DFT results

cleavage of the Si–O bond by aqueous HF2⁻ in the Si(OSiH3)F2-OSiH3 cluster model of SiO2, 3 additional explicit water molecules, 1 M etchant, associative mechanism by PBE0-D3(BJ)/SMD//B3LYP-D4 (remark: this method missed its lab check) → Gibbs energy barrier at 25 °C (largest rise from the reactants or any minimum reached first) 39.4 kJ/mol, log10 of the Eyring rate per bond in s⁻¹ (25 °C, 1 mol/L of etchant) 5.9
diplatinum silicide (I4/mmm, #139), substitutional Cl impurity at the Pt site by DFT (PBEsol) (remark: not checked against measurements) → formation energy relative to that of Cl's most stable site (extreme Pt-rich limit, where a native defect costs no energy) 1.04 eV, formation energy relative to that of Cl's most stable site (extreme Si-rich limit, where a native defect costs no energy) 0.00 eV, formation energy relative to that of Cl's most stable site (chemical potentials midway between their two extremes) 0.00 eV
Si(100)-(2×1), with one Cl on each dimer atom, etch step (*Si)2(*SiCl)Si• + COF2(g) → (*Si)2(*SiCl)SiF + COF(g) (the dangling bond taking F from COF2), 1.18 nm² cell by RPBE//r2SCAN+rVV10 (remark: not checked against measurements) → reaction energy (from the separated reactants to the separated products) -0.40 eV, reaction energy (from the separated reactants to the adsorbed products, before desorption) -0.37 eV, desorption energy of the gaseous product -0.04 eV
SiGe (F-43m) with Tl on 3.12% of the Ge sites (7.3×10²⁰ cm⁻³), ordered alloy, periodic array of neutral dopants, at the undoped r2SCAN lattice, no spin-orbit coupling by LAK on r2SCAN geometries (remark: the same calculation in HSE06 missed its lab check) → theoretical change in the band gap (undoped host with as many holes in jellium) 0.015 eV, optical effective mass (undoped host with as many holes in jellium) 0.335 m_e, unscreened plasma energy (undoped host with as many holes in jellium) 1.74 eV